r2SCAN-D4//ωB97X-D3(BJ) run on e + AsFBr2 → Br + AsFBr+ + 2e (dissociative ionization, gas phase) (remark: not checked against measurements) finished: Eth (thermochemical, 0 K) = 11.48 eV
DFT-r2SCAN run on hcp Ru in P63/mmc, Ta on Ru's site (remark: the same calculation in PBEsol missed its lab check) finished: algebraically smallest eigenvalue of Pij, the elastic dipole tensor (positive if the crystal expands) = 7.9 eV, P2, elastic dipole tensor eigenvalue with P1 ≤ P2 ≤ P3 (positive for expansion) = 7.9 eV, largest eigenvalue of the defect force-dipole tensor (positive when the defect expands the lattice) = 10.5 eV
transition-state theory on rev-vdW-DF2//r2SCAN+rVV10 (no better than guessing on published processes) run on bare Cu(111) versus amorphous SiO2 with 4.1 OH per nm², initial uptake of tetrakis(ethylmethylamido)hafnium after the inhibitor (dimethylamino)trimethylsilane (100 Pa; a layer with a one-molecule gap in each cell wherever it stays), precursor at 10 Pa (remark: this method missed its lab check on sticking probabilities; first steps on ideal surfaces, not a film's selectivity; one patch of a glass that a learned potential made; the slab has a lower form; this approach missed its lab check on selectivity; uptake on Cu(111) may be too high; uptake on SiO2 is rough) finished: base-10 logarithm of the uptake rate on Cu(111) relative to SiO2 at 150 °C = 10.0, base-10 logarithm of the uptake rate on Cu(111) relative to SiO2 at 250 °C = 10.0
ωB97M-V//r2SCAN+rVV10 run on hydroxylated α-Al2O3 substrate, (0001) face, bridging OH site density 15.3 nm⁻², reaction O-H* + WF6 → O-WF5* + HF (first ligand exchange), 1.37 nm² surface cell (remark: not checked against measurements) finished: reactant adsorption energy (negative if bound) = -0.79 eV, ΔE_rxn from the separated reactants to the separated products = -0.56 eV, E(separated products, best site found) − E(separated reactants) = -0.64 eV, E(adsorbed products) − E(separated reactants), before desorption = -1.20 eV, energy needed to release the adsorbed product into the gas phase = 0.64 eV